Simulation summary

WC gives hexagonal diamond Si [P63/mmc] (+2.25% shear strain between [1-100] and [11-20]) an energy relative to the unstrained cell of 2.070 meV/atom and a shear stress of 1.438 GPa.
DFT-PBEsol gives antifluorite Mg2Si (-2.4% uniaxial strain along [111]) an energy relative to the unstrained cell of 4.282 meV/atom and a uniaxial stress, positive in tension of -2.704 GPa.
GFN1-xTB (tight binding) gives zinc-blende InP [F-43m] (-1% biaxial strain in the (111) plane) an energy relative to the unstrained cell of 2.027 meV/atom and a mean in-plane stress, positive in tension of -1.238 GPa.
MACE-MPA-0 (machine-learned potential) predicts that diamond-cubic Ge (+1.5% biaxial strain in the (001) plane) has an energy relative to the unstrained cell of 3.720 meV/atom and a mean in-plane stress, positive in tension of 1.663 GPa.
MEAM (force field) predicts that hcp Li [P63/mmc] (-3% uniaxial strain along [0001]) has an energy relative to the unstrained cell of 1.784 meV/atom and a uniaxial stress, positive in tension of -0.771 GPa.
PBE+D3 gives CaF2 [Fm-3m] (+1.5% uniaxial strain along [001], other dimensions held) an energy relative to the unstrained cell of 1.468 meV/atom and a uniaxial stress, positive in tension of 2.238 GPa.
DFT-r2SCAN predicts that GaBAs2 [R3m] (-1.5% uniaxial strain along [0001]) has an energy relative to the unstrained cell of 2.961 meV/atom and a uniaxial stress, positive in tension of -3.446 GPa.
DFT-r2SCAN predicts that ordered Ga0.5Al0.5P [P3m1] (+2% biaxial strain in the (0001) plane) has an energy relative to the unstrained cell of 10.26 meV/atom and a mean in-plane stress, positive in tension of 3.898 GPa.
GFN1-xTB (tight binding) gives rock-salt TiN [Fm-3m] (+3.6% uniaxial strain along [001]) an energy relative to the unstrained cell of 9.855 meV/atom and a uniaxial stress, positive in tension of 8.406 GPa.
DFT-PBEsol predicts that AlB2N3 [I-4m2] (-0.5% biaxial strain in the (100) plane) has an energy relative to the unstrained cell of 0.930 meV/atom and a mean in-plane stress, positive in tension of -3.966 GPa.
Stillinger-Weber (force field) predicts that zinc-blende CdTe (-1.2% biaxial strain in the (001) plane) has an energy relative to the unstrained cell of 1.961 meV/atom and a mean in-plane stress, positive in tension of -0.779 GPa.
PW91 gives tetragonal LiBO2 (-0.75% biaxial strain in the (001) plane) an energy relative to the unstrained cell of 0.682 meV/atom and a mean in-plane stress, positive in tension of -1.706 GPa.
DFT-PBEsol predicts that KTaO3 [Pm-3m] (-3.6% biaxial strain in the (001) plane, other dimensions held) has an energy relative to the unstrained cell of 63.56 meV/atom and a mean in-plane stress, positive in tension of -24.15 GPa.
PET-OMat-S (machine-learned potential) gives rock-salt MgS (+2% biaxial strain in the (001) plane) an energy relative to the unstrained cell of 6.228 meV/atom and a mean in-plane stress, positive in tension of 2.691 GPa.
PET-OMat-S (machine-learned potential) predicts that ordered Si0.5Ge0.25Sn0.25 [P-4m2] (-0.5% biaxial strain in the (001) plane) has an energy relative to the unstrained cell of 0.413 meV/atom and a mean in-plane stress, positive in tension of -0.532 GPa.
revTPSS predicts that rutile SnO2 [P42/mnm] (-3% biaxial strain in the (001) plane) has an energy relative to the unstrained cell of 23.42 meV/atom and a mean in-plane stress, positive in tension of -9.322 GPa.
PET-OMat-S+D3(BJ) (machine-learned potential) gives ordered Mg0.5Zn0.5O [P-4m2] (-1.6% biaxial strain in the (100) plane) an energy relative to the unstrained cell of 4.049 meV/atom and a mean in-plane stress, positive in tension of -3.370 GPa.
PET-OMat-S (machine-learned potential) gives cubic SrCl2 (-4.5% uniaxial strain along [111]) an energy relative to the unstrained cell of 4.946 meV/atom and a uniaxial stress, positive in tension of -1.185 GPa.
PET-OMAD-S (machine-learned potential) predicts that wurtzite GaN [P63mc] (-0.75% biaxial strain in the (0001) plane) has an energy relative to the unstrained cell of 1.717 meV/atom and a mean in-plane stress, positive in tension of -3.240 GPa.
SevenNet-0 (machine-learned potential) predicts that rock-salt SnAs [Fm-3m] (-1% uniaxial strain along [001]) has an energy relative to the unstrained cell of 0.998 meV/atom and a uniaxial stress, positive in tension of -1.307 GPa.
PET-OMAD-S (machine-learned potential) predicts that ordered Si0.5Sn0.5 [P63mc] (+2.25% biaxial strain in the (0001) plane, other dimensions held) has an energy relative to the unstrained cell of 11.27 meV/atom and a mean in-plane stress, positive in tension of 2.840 GPa.
PET-MAD-S 1.6 (machine-learned potential) gives zinc-blende ZnSe [F-43m] (+1.5% biaxial strain in the (001) plane, other dimensions held) an energy relative to the unstrained cell of 4.181 meV/atom and a mean in-plane stress, positive in tension of 1.891 GPa.
EAM (force field) gives Ti2Ag [I4/mmm] (+3% biaxial strain in the (001) plane) an energy relative to the unstrained cell of 6.515 meV/atom and a mean in-plane stress, positive in tension of 1.706 GPa.
PET-MAD-S 1.6+D3(BJ) (machine-learned potential) predicts that 2H-SnS2 (-1% biaxial strain in the (0001) plane) has an energy relative to the unstrained cell of 2.428 meV/atom and a mean in-plane stress, positive in tension of -1.726 GPa.
PET-OMat-S (machine-learned potential) gives Li2O [Fm-3m] (+2.25% shear strain between [001] and [110]) an energy relative to the unstrained cell of 0.753 meV/atom and a shear stress of 1.323 GPa.
PET-OMAD-S (machine-learned potential) predicts that ZnO [F-43m] (+3% biaxial strain in the (111) plane) has an energy relative to the unstrained cell of 15.31 meV/atom and a mean in-plane stress, positive in tension of 6.882 GPa.
PET-OMat-S (machine-learned potential) predicts that CaZn2P2 [P-3m1] (-1% uniaxial strain along [0001]) has an energy relative to the unstrained cell of 0.713 meV/atom and a uniaxial stress, positive in tension of -1.126 GPa.
DFT (LDA) predicts that 2H-SiC [P63mc] (+2.4% uniaxial strain along [0001], other dimensions held) has an energy relative to the unstrained cell of 10.10 meV/atom and a uniaxial stress, positive in tension of 13.13 GPa.
EAM (force field) predicts that ZrW2 [Fd-3m] (-1% biaxial strain in the (110) plane) has an energy relative to the unstrained cell of 4.419 meV/atom and a mean in-plane stress, positive in tension of -3.864 GPa.
rigid-ion Morse (force field) predicts that rock-salt CaO [Fm-3m] (+1.5% uniaxial strain along [001]) has an energy relative to the unstrained cell of 2.267 meV/atom and a uniaxial stress, positive in tension of 3.443 GPa.
PET-OMat-S (machine-learned potential) gives ordered Si0.5Ge0.5 [P-3m1] (+3% biaxial strain in the (0001) plane, other dimensions held) an energy relative to the unstrained cell of 21.72 meV/atom and a mean in-plane stress, positive in tension of 4.912 GPa.
DFT-PBEsol gives wurtzite InN (+3.6% uniaxial strain along [11-20], other dimensions held) an energy relative to the unstrained cell of 12.23 meV/atom and a uniaxial stress, positive in tension of 7.305 GPa.